| crystal | space group | case | functional | mean nearest-neighbor separation [Å] | film thickness t from the outermost nuclear positions [Å] | closest atom–atom distance [Å] |
|---|---|---|---|---|---|---|
| BaCuSn3 | I4mm | (100) surface, 4.9 Å film | DFT (PBEsol) | 2.821 | 2.989 | 2.593 |
| Bi3AgO4Br2 | Amm2 | (110) surface, film thickness 3.9 Å | DFT (PBEsol) | 2.193 | 2.669 | 2.040 |
| Co3Hf2Ge | P63/mmc | (10-10) surface, film thickness 8.6 Å | r2SCAN meta-GGA | 2.491 | 7.312 | 2.289 |
| CoPtCu | I4mm | (110) surface, 11.3 Å film | DFT (PBEsol) | 2.470 | 9.469 | 2.399 |
| Zn2Pt2Ba | I4/mmm | (100) surface, film thickness 4.3 Å | r2SCAN meta-GGA | 2.660 | 2.369 | 2.507 |
| V4Ni2P3 | Amm2 | (010) surface, 5.2 Å film | DFT (PBEsol) | 2.279 | 3.812 | 2.198 |
| delta′-Ti2N | I41/amd | (101) surface, 3.7 Å film | r2SCAN meta-GGA | 1.944 | 2.470 | 1.931 |
| SnNiPdTi | F-43m | (110) surface, film thickness 4.4 Å | r2SCAN meta-GGA | 2.483 | 2.673 | 2.391 |
| Ga2Au | Fm-3m | (111) surface, film thickness 10.5 Å | r2SCAN meta-GGA | 2.636 | 8.748 | 2.619 |
| Fe4YbGe2 | P42/mnm | (100) surface, film thickness 7.1 Å | DFT (PBEsol) | 2.356 | 6.960 | 2.232 |
| CaSrGe | F-43m | (110) surface, film thickness 13.0 Å | r2SCAN meta-GGA | 3.130 | 10.75 | 3.013 |
| NpBr3 | P63/m | (0001) surface, film thickness 4.4 Å | DFT (PBEsol) | 2.880 | 3.043 | 2.880 |
| Al2In3N2P3 | Imm2 | (100) surface, film thickness 5.6 Å | HSE06 hybrid DFT | 2.204 | 4.569 | 1.862 |
| SnV2 | I4/mmm | (101) surface, film thickness 12.1 Å | r2SCAN meta-GGA | 2.560 | 10.60 | 2.398 |
| Y4Ag2InGa | R-3m | (11-20) surface, 7.7 Å film | r2SCAN meta-GGA | 3.047 | 5.623 | 2.931 |
| NiBa2N2 | I4/mmm | (001) surface, film thickness 12.6 Å | HSE06 hybrid DFT | 2.177 | 10.32 | 1.738 |